Simulation summary

1. rock salt InSb (space group Fm-3m), (001) plane strained biaxially by +0.5%: DFT-PBEsol mean density of states in a window of roughly ±0.2 eV centred on E_F 0.624 states/eV per atom, average v_F 10.12 10⁵ m/s, ΔE vs. the undeformed cell 0.548 meV/atom, average in-plane normal stress (+ tensile, − compressive) 0.621 GPa
2. LuIn3 (space group Pm-3m): PBE+D3 mean density of states in a window of roughly ±0.2 eV centred on E_F 0.412 states/eV per atom
3. CuGaInO4 (space group R3m), +1.5% uniaxial deformation along [11-20], cell otherwise fixed: DFT-PBEsol mean density of states in a window of roughly ±0.2 eV centred on E_F 0.307 states/eV per atom, spin polarization around the Fermi energy -86.05 %, largest local spin magnetic moment μ_spin 0.592 μ_B
4. CuMo (space group P4/nmm): DFT-PBEsol mean density of states in a window of roughly ±0.2 eV centred on E_F 0.611 states/eV per atom, average v_F 4.149 10⁵ m/s
5. SnZrSe2S2, isolated sheet: DFT-PBE mean density of states in a window of roughly ±0.2 eV centred on E_F 0.165 states/eV per atom
6. MoTiBa2O6 (space group Fm-3m): DFT-r2SCAN mean density of states in a window of roughly ±0.2 eV centred on E_F 0.355 states/eV per atom
7. TiSnS2Se2 (space group C2/m), +3% uniaxial strain along [010], other dimensions held: SCAN mean density of states in a window of roughly ±0.2 eV centred on E_F 0.207 states/eV per atom
8. AuBiH4 (space group Cmmm), at 6 GPa: LDA (VWN) mean density of states in a window of roughly ±0.2 eV centred on E_F 0.201 states/eV per atom
9. Y2AsTe2S (space group P-3m1): DFT (LDA) mean density of states in a window of roughly ±0.2 eV centred on E_F 0.868 states/eV per atom
10. PbSi5 (space group P3m1): DFT-PBE mean density of states in a window of roughly ±0.2 eV centred on E_F 0.151 states/eV per atom
11. TiLa4CAs4 (space group P-6m2), at 2 GPa: DFT-PBE (remark: doubtful) mean density of states in a window of roughly ±0.2 eV centred on E_F 0.321 states/eV per atom
12. TaNb2N3 (space group P-3m1): DFT-PBE mean density of states in a window of roughly ±0.2 eV centred on E_F 0.428 states/eV per atom
13. Sn2VSiGe4 (space group Pm), on the lattice of Sn2PbSiGe4: DFT (LDA) mean density of states in a window of roughly ±0.2 eV centred on E_F 0.468 states/eV per atom, spin polarization around the Fermi energy 66.93 %, largest local spin magnetic moment μ_spin 0.891 μ_B
14. NiZnPCl (space group I-4m2): PW91 mean density of states in a window of roughly ±0.2 eV centred on E_F 0.568 states/eV per atom
15. Co6MoTa (space group P4/mmm), (001) plane strained biaxially by +4.5%: WC mean density of states in a window of roughly ±0.2 eV centred on E_F 0.904 states/eV per atom, spin polarization around the Fermi energy -26.41 %, largest local spin magnetic moment μ_spin 0.643 μ_B
16. AlBAs2 (space group R3m), on the lattice of AlBP2: DFT-PBEsol mean density of states in a window of roughly ±0.2 eV centred on E_F 0.065 states/eV per atom
17. PbCd2S3 (space group Cmmm), on the lattice of BaCd2S3: DFT-PBE mean density of states in a window of roughly ±0.2 eV centred on E_F 0.084 states/eV per atom
18. FeB-type TiSi, (100) plane strained biaxially by +1.2%: DFT-PBEsol mean density of states in a window of roughly ±0.2 eV centred on E_F 0.320 states/eV per atom
19. AgMg (space group R-3m), (0001) plane strained biaxially by -4.5%: DFT-PBEsol mean density of states in a window of roughly ±0.2 eV centred on E_F 0.311 states/eV per atom, ΔE vs. the undeformed cell 37.43 meV/atom, average in-plane normal stress (+ tensile, − compressive) -7.996 GPa
20. BiHg2Cl (space group R3m): DFT-PBE mean density of states in a window of roughly ±0.2 eV centred on E_F 0.202 states/eV per atom, average v_F 3.406 10⁵ m/s
21. Au2LiSb2 (space group I4/mmm): DFT (LDA) mean density of states in a window of roughly ±0.2 eV centred on E_F 0.293 states/eV per atom
22. YLaTe6 (space group Amm2): r2SCAN+rVV10 (remark: doubtful) mean density of states in a window of roughly ±0.2 eV centred on E_F 0.215 states/eV per atom
23. ordered W0.25Mo0.75N (space group P-3m1), (0001) plane strained biaxially by +2%: DFT (LDA) mean density of states in a window of roughly ±0.2 eV centred on E_F 0.400 states/eV per atom
24. HfZrTi2Si4 (space group Pm), +1.2% biaxial strain in the (001) plane: DFT-PBE mean density of states in a window of roughly ±0.2 eV centred on E_F 0.293 states/eV per atom, ΔE vs. the undeformed cell 3.865 meV/atom, average in-plane normal stress (+ tensile, − compressive) 3.112 GPa